DFT results

r²SCAN with half a core hole gives an O atom (of a hydroxyl; neighbours Ga at 1.88 Å (which has 5 O), Zn at 2.02 Å (4 O); H at 0.994 Å; 0.99 Å from the defect) at interstitial H (charge +1; as a hydroxyl; nearest metals Zn at 2.2 Å, Ga at 2.3 Å, Zn at 2.4 Å, Zn at 2.6 Å and Ga at 2.6 Å) in non-crystalline Ga-Zn oxide of metal composition Ga:Zn = 1:1 (spectral broadening 1 eV, measured ZnO peak used as the energy calibration standard) (remark: such values missed their lab check; a learned potential made the glass) an E_onset (O K-edge, σ = 0.25 Mb) of 534.12 eV, an O K-edge absorption centroid position in the 528–548 eV window of 540.27 eV and an oxygen K-shell absorption peak energy E_p (only peak) of 539.4 eV. RPBE on r²SCAN geometries predicts that a substitutional Si impurity at the C site in orthorhombic molybdenum carbide Mo2C (Pbcn) (Δμ_i ≤ 0 and vacancy E_f ≥ 0 as the only bounds on the rich limits, no limits from other compounds) (remark: not checked against measurements) has a dissolution energy of Si from bulk Si (Mo-rich) of 2.55 eV and a dissolution energy of Si from bulk Si (C-rich) of 3.10 eV. r²SCAN+rVV10//rev-vdW-DF2 gives the reaction SiH2Cl2* → SiH2Cl* + Cl* on Ni-terminated δ-Ni2Si(100) (axes b < a < c) precovered with 2.9 CH2CHCH2 per nm² (simulation cell of 1.05 nm² in the surface plane) (remark: not checked against measurements; the layer rearranges into a higher form than its reference, and a lower one may exist) a reaction energy E_rxn, non-interacting separate adsorbates of -0.20 eV. r²SCAN+rVV10 predicts that tetragonal (P42/nmc) Hf0.5Zr0.5O2 co-doped with 6.25 at.% La and 3.12 at.% W (cation basis) (fully relaxed Zr15Hf14La2WO64 supercell, one special quasi-random structure) (remark: not checked against measurements) has a mean high-frequency relative permittivity of 4.95. r²SCAN+rVV10 predicts that the reaction Zn(C2H5)2(g) → ZnC2H5* + C2H5* (dissociative adsorption; ZnC2H5 goes to the As atom and C2H5 to the In atom) at two bonded surface atoms (bare In and bare As) on clean InAs(110) (1.57 nm² cell) has a Bader partial charge of the reacting arsenic atom at the transition state of -0.89 e, a Bader partial charge of the reacting indium atom at the transition state of 0.85 e, a Bader partial charge of the reacting zinc atom at the transition state of 0.78 e and a Bader partial charge of the reacting carbon atom at the transition state of -0.41 e. GGA-PBEsol gives the perovskite polymorph of NaTaO3 ((001)-oriented film under +2% biaxial strain, monoclinic Cm phase, pseudocubic axes with a ≤ b) (remark: not checked against measurements) an avg. Ta polar shift ∥ a of 0.077 Å, a mean Ta polar displacement along the b axis of 0.043 Å and an average polar shift of Ta in the c direction of 0.000 Å. HSE06 hybrid DFT predicts that a Si dangling bond (backed by three Si, a centre of the Pb family) near the interface of Si4O5N2 on a Si(001) substrate (0.9 Å into the Si from interface 1, total charge 0, reaction: Si• + H2 → Si-H + H) (remark: one path at one site in one model; this method missed its lab check) has a reaction energy from isolated reactants to isolated products of 1.34 eV. HSE06 hybrid DFT predicts that a substitutional La impurity at the Zr site next to a substitutional F impurity at the O site in m-ZrO2 (charge +1, spin 1/2, on the O site with 3 Zr at a mean 2.09 Å, about C1 symmetry, nucleus: Zr with 7 O at 2.03 to 2.32 Å, 3.95 Å from the atom with the most spin) (remark: a lower, rearranged state exists; the isotropic part is numerically unsure by about 3 MHz; the isotropic part lacks core polarization) has an A(⁹¹Zr) principal value (smallest in magnitude) of -2.54 MHz, a ⁹¹Zr principal hyperfine coupling constant of intermediate magnitude of -2.62 MHz and a largest-magnitude principal value of the ⁹¹Zr hyperfine tensor of -14.1 MHz. RPBE-D3//r²SCAN+rVV10 gives Sn(NMe2)4 adsorbed on bare monoclinic HfO2(001) (molecular adsorption, coverage 0.95 nm⁻²) (remark: not checked against measurements; the clean slab may have lower forms) an adsorbate binding energy E_b (more negative = stronger binding) of -3.63 eV. DD-PBE0 on HSE06 geometries predicts that a substitutional Fe impurity at the Ga site next to a substitutional Ca impurity at the Ga site in wurtzite GaN (charge -1, spin 5/2, about Cs symmetry, nucleus: Ca with 4 N at 2.22 to 2.24 Å, part of the defect, 3.17 Å from the atom with the most spin) has a calcium-43 NQCC of -0.47 MHz and a Voronoi spin population of the atom of 0.013 electrons. DFT-LDA gives a superlattice of alternating (001) layers of perovskite BaTiO3 and BaZrO3 (3:1 layering, zero stress, Pmc21, pc axes labelled a ≤ b) (remark: not checked against measurements; the cell is polar, so this may be a frozen ferroelectric's response) an ionic contribution to the polarization based on formal charges of 19.2 μC cm⁻². r²SCAN+rVV10 on rev-vdW-DF2 geometries predicts that an ordered monolayer of the carboxylic acid C13H23F3O2 (R-COOH → RCOO* + ½ H2, R = 12,12,12-trifluorododecyl) on bare Ta(110) (4.35 molecules per nm², 1 per cell) (remark: not checked against measurements; a carboxylate has bent over, and binds through its carbon too) has an average reaction energy per adsorbate (uncoated surface and gas as reference, negative = favourable) of -4.73 eV. r2SCAN meta-GGA predicts that an O atom (bonded to 2 In, 1 Ga and 1 Zn; 3.67 Å from the defect) at interstitial H (charge -1; as a hydroxyl; nearest metals Zn at 2.7 Å, In at 2.7 Å, In at 3.1 Å, Zn at 3.2 Å and Ga at 3.3 Å) in amorphous In-Ga-Zn oxide (In:Ga:Zn = 1:4:1) (remark: such values missed their lab check; a learned potential made the glass; metals trap two of the electrons, and in HSE06 such forms are almost never as stable as charge +1) has a ¹⁷O quadrupolar coupling constant C_Q of -3.01 MHz and an asymmetry parameter of the nuclear quadrupole interaction of 0.14. HSE06 on r²SCAN geometries gives an O atom (neighbours Zn at 1.92 Å (which has 3 O), In at 2.21 Å (6 O), In at 2.22 Å (5 O), In at 2.48 Å (4 O); 2.47 Å from the defect) at an O vacancy holding one H (charge +1; as H on metal; the missing O was bonded to 1 In and 2 Zn; nearest metals Zn at 1.8 Å, In at 2.1 Å, Zn at 2.4 Å, Zn at 3.4 Å and Zn at 3.5 Å) in non-crystalline In-Zn oxide of metal composition In:Zn = 1:1 (remark: such values missed their lab check; a learned potential made the glass; the structure isn't a minimum in HSE06) a ¹⁷O quadrupolar coupling constant C_Q of -3.09 MHz and an asymmetry parameter of the nuclear quadrupole interaction of 0.36. ωB97M-V//ωB97X-D3(BJ) gives the gas-phase dissociative ionization e⁻ + Mn(EtCp)(OH) → Mn(EtCp) + OH⁺ + 2 e⁻ (remark: not checked against measurements) a thermodynamic threshold energy at 0 K of 17.26 eV. r²SCAN+rVV10 predicts that substitutional defect Sc_S in an unsupported 2H-WS2 sheet one monolayer thick has a charge state with the lowest formation energy at midgap E_F of 0.00 e. DD-RSH-CAM gives a substitutional Re impurity at the Mg site in tetragonal magnesium zinc selenide MgZnSe2 (P-4m2) (ordered phase of the alloy) (remark: a further charge may be stable) a highest stable charge q of 3 e and a minimum stable charge q_min of 0.00 e. r²SCAN+rVV10 gives a surface In atom (bonded to 3 P, and to O of the adsorbate; 2.6 Å below the adsorbate-free surface's top heavy atom) beside reacted RuO4 (split into O3Ru (on In and P) and O (on In and P)) on clean InP(110) slab (surface coverage 0.68 nm⁻²) (remark: other products may be lower) a length of the shortest indium–phosphorus bond of 2.49 Å, a length of the longest indium–phosphorus bond of 2.52 Å and an In(surface)-O(adsorbate) bond distance of 2.22 Å. GGA-PBEsol gives a random distribution of interstitial carbon in cubic CoAl intermetallic (Pm-3m) (concentration of 2.8 per 100 lattice sites, magnetic moments initialized parallel) a N(E_F) of 0.49 states/(eV atom). DFT-LDA predicts that 1L PbGeSe2 (SnS-type, Ge/Se upper sublayer, Pb/Se lower sublayer) with a neutral 180° domain wall (wall initially centred on an upper-metal row, two walls per 6-cell supercell) (remark: not checked against measurements; the wall may be at a saddle, and functionals differ widely) has a domain wall formation energy (< 0 when stripe domains are lower in energy) of 34.80 meV/Å and a peak polar displacement between the walls normalised to that of the uniformly polarised layer of 1.08. r²SCAN+rVV10 predicts that the reaction BCl2* → BCl* + Cl* (decomposition of an adsorbed fragment; the group's Cl moves to a surface Si atom that is two bonds from its site, and its B atom bonds to a surface Ge atom that is two bonds from its site) at the two atoms of one dimer (Si-BCl2 and Si-Cl) on otherwise clean 2×1 surface of fully strained Si0.5Ge0.5(001) on Si, in-plane strain −2.0% (2.36 nm² slab cell) (remark: one random arrangement of the alloy; the saddle covers only part of the step) has a ΔE_ZPE of activation of -0.03 eV. HSE06 hybrid DFT gives interstitial C near the a-Al2O3/a-InGaZn4O7 interface (depth 1.8 Å in amorphous InGaZn4O7 measured from interface 1, bonds to 3 O in the +4 charge state and to 1 O and 2 Zn in the 0 state) (remark: one site in one model; one charge is only metastable; not converged with the cell's size; its depth differs with its charge; this method missed its lab check) a +2/+1 trap level above the valence band edge of amorphous InGaZn4O7 of 4.03 eV, a (+2/+1) charge transition level below the CBM of amorphous InGaZn4O7 of -1.56 eV, a +2/+1 trap level above the valence band edge of amorphous Al2O3 of 3.83 eV and a (+2/+1) charge transition level below the CBM of amorphous Al2O3 of 1.61 eV. HSE06 hybrid DFT gives an O vacancy near the interface of SiO2 on Si3N4 (model 2) (0.6 Å deep in the a-SiO2 layer measured from interface 1, bonded to 2 Si) (remark: one site in one model; a metastable level; this method missed its lab check) a vertical charge transition level above the VBM of amorphous Si3N4 (charge +2 → +1) of 3.72 eV, a Franck-Condon shift in the final state of the +2 → +1 charge transition of 2.89 eV and a ΔQ (+2/+1) of 3.8 amu^½ Å. r²SCAN + T-matrix and Boltzmann transport gives a substitutional Ca impurity at the C site in 4H-SiC (P63mc) (4H phase, 1×10²⁰ cm⁻³ of off-center Ca_C(h) in the +2 charge state, without electron-phonon scattering) (remark: this method missed its lab check on dopants that give free carriers; rough, as its electronic state depends on the k-points) an average phonon-defect scattering rate at 2 THz due to the mass difference only of 0.075 ns⁻¹, an average phonon-defect scattering rate at 3 THz due to the mass difference only of 0.42 ns⁻¹, an average phonon-defect scattering rate at 4 THz due to the mass difference only of 1.5 ns⁻¹, an average phonon-defect scattering rate at 6 THz due to the mass difference only of 13 ns⁻¹, an average phonon-defect scattering rate at 8 THz due to the mass difference only of 70 ns⁻¹ and an average phonon-defect scattering rate at 12 THz due to the mass difference only of 29 ns⁻¹.